Calculated properties

According to OFR2, the (110) surface plane of Ga2Ag7Au2 (#12) (9.3 Å film) has an electronic density of states near the Fermi level (within about 0.2 eV) of 0.354 states/eV per atom.
According to rMS-RPBEl, Zn2Au2MgSr (#164) has an electronic density of states near the Fermi level (within about 0.2 eV) of 0.395 states/eV per atom.
At the r2SCAN+SOC level, the (010) surface plane of InPdPt (#12) (8.2 Å film) shows an electronic density of states near the Fermi level (within about 0.2 eV) of 0.455 states/eV per atom.
At the r²SCAN level, the (110) surface plane of Pt4Rh (#87) (8.7 Å film) shows an electronic density of states near the Fermi level (within about 0.2 eV) of 1.611 states/eV per atom.
At the r²SCAN level, the (100) surface plane of RuTaZr (#107) (11.1 Å film) shows an electronic density of states near the Fermi level (within about 0.2 eV) of 0.665 states/eV per atom.
At the r2SCAN+SOC level, Sr2BiF2 (I4/mmm) shows an electronic density of states near the Fermi level (within about 0.2 eV) of 0.145 states/eV per atom.
At the r²SCAN level, the (001) surface plane of Zr8Si (#139) (6.3 Å film) shows an electronic density of states near the Fermi level (within about 0.2 eV) of 1.095 states/eV per atom.
At the vdW-DF-cx level, PtIr5 (#65) shows an electronic density of states near the Fermi level (within about 0.2 eV) of 1.024 states/eV per atom.
At the HSE03+SOC level, the (110) surface plane of InHfSc2 (#123) (6.9 Å film) shows an electronic density of states near the Fermi level (within about 0.2 eV) of 1.001 states/eV per atom.
According to PBEsol, the (100) surface plane of CoFe3Mn (#44) (4.8 Å film) (remark: doubtful: the cells may differ in a second way, such as a distortion that only some of them made, so their differences needn't come from the stated change) has an electronic density of states near the Fermi level (within about 0.2 eV) of 1.079 states/eV per atom, a spin polarization near EF of -16.27 % and a largest local spin magnetic moment μ_spin of 3.463 Bohr magnetons.
At the WC level, a (001)-oriented slab of AlW (about 12 Å thick ({100} on the underlying cubic axes), with Pt for the outermost Al) shows an electronic density of states near the Fermi level (within about 0.2 eV) of 0.762 states/eV per atom.
At the PBEsol level, the (0001) surface plane of Zn2IrGe (#194) (12.3 Å film) shows an electronic density of states near the Fermi level (within about 0.2 eV) of 0.217 states/eV per atom.
At the PBEsol level, the (110) surface plane of Fe5Ta4Sc (#123) (6.4 Å film) shows an electronic density of states near the Fermi level (within about 0.2 eV) of 0.942 states/eV per atom and a largest local spin magnetic moment μ_spin of 0.000 Bohr magnetons.
According to r²SCAN, the (101) surface plane of ThCr2Si2-type Ru2BaAs2 (11.8 Å film) has an electronic density of states near the Fermi level (within about 0.2 eV) of 0.567 states/eV per atom.
According to HSE06, the (100) surface plane of GaInPd2Ca (#129) (6.5 Å film) has an electronic density of states near the Fermi level (within about 0.2 eV) of 0.316 states/eV per atom.
According to HSE06, Zr6CO2 (#162) has an electronic density of states near the Fermi level (within about 0.2 eV) of 0.586 states/eV per atom.
At the r²SCAN level, the (010) surface plane of AlCuNi (#63) (17.6 Å film) shows an electronic density of states near the Fermi level (within about 0.2 eV) of 0.409 states/eV per atom.
According to PBEsol, the (11-20) surface plane of InMo4GeC2 (#187) (4.7 Å film) has an electronic density of states near the Fermi level (within about 0.2 eV) of 0.749 states/eV per atom.
According to PBEsol, the (11-20) surface plane of Hf2S (#164) (10.3 Å film) has an electronic density of states near the Fermi level (within about 0.2 eV) of 0.684 states/eV per atom.
At the TM level, NiIr3 (#47) shows an electronic density of states near the Fermi level (within about 0.2 eV) of 1.135 states/eV per atom and a mean Fermi speed of 3.392 10⁵ m/s.
At the r²SCAN level, the (100) surface plane of Ga2Sc4O (#139) (8.4 Å film) shows an electronic density of states near the Fermi level (within about 0.2 eV) of 0.696 states/eV per atom.
At the TM level, the (001) surface plane of BiPdMg4 (#15) (7.9 Å film) shows an electronic density of states near the Fermi level (within about 0.2 eV) of 0.401 states/eV per atom.
At the HSE12s level, the (001) surface plane of Ga12Mn (#204) (11.2 Å film) shows an electronic density of states near the Fermi level (within about 0.2 eV) of 0.292 states/eV per atom, a spin polarization near EF of -5.10 % and a largest local spin magnetic moment μ_spin of 4.128 Bohr magnetons.
According to LDA, the (110) surface plane of RuV2Ta (#216) (8.6 Å film) has an electronic density of states near the Fermi level (within about 0.2 eV) of 1.113 states/eV per atom.
According to TM, the (001) surface plane of monoclinic Co2NiSe4 (10.5 Å film) has an electronic density of states near the Fermi level (within about 0.2 eV) of 0.938 states/eV per atom.
At the HSE12s level, Al3CuCo2 (#123) (remark: doubtful: the cells may be in different spin or electronic states, so their differences needn't come from the stated change) shows an electronic density of states near the Fermi level (within about 0.2 eV) of 0.221 states/eV per atom.
At the LDA level, AgAuSr (#187) shows an electronic density of states near the Fermi level (within about 0.2 eV) of 0.307 states/eV per atom, a mean Fermi speed of 8.375 10⁵ m/s, a GH of 23.32 GPa, a Hill-averaged Young's modulus of 61.80 GPa, an elastic constant C11 of 121.3 GPa and an elastic constant C12 of 78.47 GPa.
At the PBEsol level, the (110) surface of ZrPd2In (P4/mmm) (4.8 Å film) shows an electronic density of states near the Fermi level (within about 0.2 eV) of 0.867 states/eV per atom.
According to r²SCAN, the (010) surface plane of Ag2Y3Si4 (#12) (6.3 Å film) has an electronic density of states near the Fermi level (within about 0.2 eV) of 0.462 states/eV per atom.
According to LDA, Al4Ag3 (#166) has an electronic density of states near the Fermi level (within about 0.2 eV) of 0.349 states/eV per atom.
At the PBEsol level, the (110) surface of TiTa2Nb2 (C2/m) (4.3 Å film) shows an electronic density of states near the Fermi level (within about 0.2 eV) of 1.435 states/eV per atom.
At the PBEsol level, a (100) film of TaRuRhGe (about 8 Å thick, with Co for the outermost Rh) shows an electronic density of states near the Fermi level (within about 0.2 eV) of 0.583 states/eV per atom.